{"compound": "α-quartz SiO2(0001) with 9.7 geminal silanols per nm²", "system": "etch step (*O)SiF3 + PF3(g) → *OPF2 + SiF4(g) (PF3 breaking the last Si-O back bond; once the site has reacted with 1 HF), 1.44 nm² cell", "method": "r2SCAN+rVV10", "E_HOMO (slab, before reaction, vs. vacuum) [eV]": -8.18, "position of the slab's lowest empty level prior to reaction, with the vacuum level set to zero [eV]": -1.92, "vacuum-aligned highest occupied level of the product slab, free of gaseous products [eV]": -7.51, "vacuum-aligned lowest unoccupied level of the product slab, free of gaseous products [eV]": -1.50}
{"compound": "α-Al2O3", "space_group": "R-3c", "system": "Pt on Al's site, charge -3, Pt relaxed off the site, no free-carrier scattering, 1e20 defects/cm³, averaged over directions", "method": "HSE06 (partly with r2SCAN force constants) + T-matrix and Boltzmann transport", "remark": "the same calculation in r2SCAN missed its lab check on dopants that give free carriers; the defect's scattering is probably a little low; may not be converged in the phonon mesh", "lattice thermal conductivity at 300 K with a boundary scattering length of 20 nm [W/mK]": 8.89, "lattice thermal conductivity at 300 K with a boundary scattering length of 100 nm [W/mK]": 12.3, "lattice thermal conductivity at 300 K with a boundary scattering length of 1000 nm [W/mK]": 16.0}
{"compound": "reaction of the F⁻ anion with SiF3–OSi(OH)3 (model compound for SiO2) that cleaves the Si–O linkage in water", "system": "2 further explicit waters, etchant at 1 mol/L, associative path", "method": "ωB97M-V/C-PCM//B3LYP-D4", "remark": "this method missed its lab check; in ωB97M-V/SMD it lies below a neighboring minimum, so is no barrier from that side", "relative Gibbs energy of TS4 (Si-O bond breaking, 25 °C, separated reactants set to zero) [kJ/mol]": -27.6}
{"compound": "aqueous oxidation of the Si-B bond of SiH2(OH)-BH3⁻ (a cluster model of boron-doped silicon) by H2O2 with HF", "system": "3 further explicit waters, etchant at 1 mol/L, its parts already together, one-step oxidation", "method": "r2SCAN-D4/SMD//B3LYP-D4", "remark": "this method missed its lab check; the change with temperature is unreliable; another of the molecules may react from a side branch more easily; B3LYP-D4 and ωB97M-V disagree, so the saddle may be misplaced", "per-bond log10 TST rate (rate in s⁻¹) for 1 M preassociated etchant at T = 80 °C": 1.5}
{"compound": "RuCl2(CO)3 adsorbed on Ru/Si-terminated CsCl-type RuSi(110) precovered with 3.1 N(CH3)2 per nm²", "system": "0.97 nm² cell", "method": "optB88-vdW//rev-vdW-DF2", "remark": "the same calculation in rev-vdW-DF2 missed its lab check on clean surfaces; the surface itself rearranges", "adsorbate binding energy (negative = attractive) [eV]": -3.24, "adsorption energy difference from the bare surface (positive if weaker) [eV]": -0.14}
{"compound": "HfO2 in the amorphous state", "system": "reaction Hf-O + H2S → Hf-SH + H-O of one molecule with one Hf-O bond, at one 2.28 Å bond picked as typical, with the attacked Hf bonded to 8 O, and the leaving O to 4 Hf at angles of 90°, 97° and 100° to the bond", "method": "r2SCAN+rVV10", "remark": "a learned potential made the glass; other bonds change too; the molecule falls apart with no barrier; includes a lasting rearrangement of the glass", "ZPE(products) − ZPE(free reactant molecule) − ZPE(empty glass) [eV]": 0.18}
{"compound": "zincblende SiGe", "space_group": "F-43m", "system": "defect pair of a phosphorus substitutional on germanium and a vacant silicon site (P_{Ge}–Va_{Si}), an ordered alloy, net spin 0 μB at charge +1 and 1 μB at charge 0", "method": "HISS", "remark": "the carrier changes its orbital on the way; such barriers missed their lab check, and real ones can be far lower", "Marcus barrier for hole capture in charge state 0 [eV]": 0.01}
{"compound": "zincblende aluminium arsenide", "system": "defect pair of a tellurium substitutional on arsenic and a hydrogen interstitial (Te_{As}–H_{i}), charge 0, C3v symmetry, local vibrational mode: the 2nd highest of 2, a bend or wag of H across its bond to Al, 2-fold degenerate", "method": "RPBE at r2SCAN's lattice", "vibrational wavenumber in the harmonic approximation using a cell with 64 sites and a single k point [cm-1]": 724}
{"compound": "a shorted capacitor of wurtzite Zn0.67Mg0.33O (0001) between Ir-ended IrAl(001) electrodes", "system": "8 cation planes thick, ordered alloy with zigzag chains of the rarer cation, CsCl-type IrAl strained to fit the film, abrupt single-domain model, planes counted from the interface that the polarization points away from", "method": "r2SCAN+rVV10", "remark": "not checked against measurements; the electrode is strained by up to 6.2%", "out-of-plane component of the cation–anion relative polar displacement for cation layer 7 [Å]": 0.62, "out-of-plane component of the cation–anion relative polar displacement for cation layer 8 [Å]": 0.70}
{"compound": "β-Si3N4(0001) with 6.0 OH and 6.0 NH per nm²", "system": "Zr atom (in C8H25N4Zr; bonded to 4 N, and to O of the surface) of reacted Zr(NMe2)4 (turned into C8H25N4Zr (with H from the slab, on O)), coverage 0.67 per nm²", "method": "r2SCAN ΔSCF on r2SCAN+rVV10 geometries", "remark": "its lab check passed, but had no case like this; the surface is metastable, as it has a lower form; its calibration, in a metal, may not carry over; other products may be lower; less sure for a transition metal in a compound", "binding energy Eb of the zirconium 3d5/2 level with respect to the vacuum level of the surface without adsorbates (calibrated to one measured line) [eV]": 186.33}
{"compound": "amorphous phase of In-Ga-Zn-O with 1:4:1 cation stoichiometry", "system": "O atom (bonded to 3 Ga; 3.67 Å from the defect) at interstitial H (charge +1; as a hydroxyl; nearest metals Ga at 2.3 Å, Ga at 2.4 Å, Ga at 2.7 Å, Ga at 3.0 Å and Ga at 3.0 Å)", "method": "HSE06 on r2SCAN geometries", "remark": "such values missed their lab check; a learned potential made the glass", "¹⁷O C_Q [MHz]": 4.98}
{"compound": "clean (100)-oriented TiN surface", "system": "Cl atom (in Cl3Ti; bonded to Ti, and to Ti of the surface; one of 3 alike) of the adsorbed product of the step TiCl4 → TiCl3* + Cl*, coverage 0.86 per nm²", "method": "PBEsol ΔSCF on r2SCAN+rVV10 geometries", "remark": "not checked against measurements; not fully relaxed in its magnetic state; the product may have lower forms", "BE(Cl 2p3/2) + Φ(adsorbate-free surface) − BE(Cl 2p3/2, Cl bonded to Ti in TiCl4 gas) [eV]": -3.80}
{"compound": "zinc-blende ZnS(110), with one H2S for each top Zn, a third of them split into SH and H", "system": "band of the S-H stretch of weakly hydrogen-bonded SH2 bonded to Zn (the 3rd highest in wavenumber of 3 such; 2 modes per cell) at the reacting site before the step S-H* + SiMe3(NMe2) → S-SiMe3* + HNMe2, 1.2 nm² cell", "method": "r2SCAN+rVV10", "remark": "not checked against measurements", "infrared intensity I⊥ (per cell, field perpendicular to the surface plane) [km/mol]": 0.5}
{"compound": "nickel", "space_group": "Fm-3m", "system": "in tension along [100], other stresses relaxed", "method": "GGA-PBEsol", "remark": "past the first instability in PBEsol", "relative change in volume ΔV/V0 under 45% tensile strain [%]": 25.4}
{"compound": "outward diffusion of O at the Si-terminated tetragonal MoSi2(112) surface", "system": "the most weakly bound atom of an adsorbed layer of 4.8 O atoms/nm² (4 per cell), with the others left on the surface, from its most stable site up to 2.15 Å deep to that on the surface", "method": "RPBE on rescaled rev-vdW-DF2 geometries", "remark": "not checked against measurements; a lower route may have been missed; not the effective barrier, as the route passes a lower minimum that would trap the atom", "transition-state energy relative to the initial state, excluding zero-point energy [eV]": 0.28}
{"compound": "one additional Ge atom in an sp²-bonded amorphous BN network", "system": "charge +2, Fermi level at mid-gap, mean over cells' lowest sites", "method": "PBEsol on r2SCAN geometries", "remark": "not checked against measurements; the glass is a bond-switching model; the glass settled further in some cells", "E_sol (ref. bulk Ge) [eV]": 0.69, "solution energy relative to an isolated Ge atom [eV]": -3.46}